- Be2Cd2ZnHgS6 [Cm]: PET-OMAD-S (machine-learned potential) bulk modulus 68 GPa
- PbIr2Sc [Fm-3m]: HSE06 hybrid DFT (remark: doubtful: the cell is unstable against strain in DFT) bulk modulus 180 GPa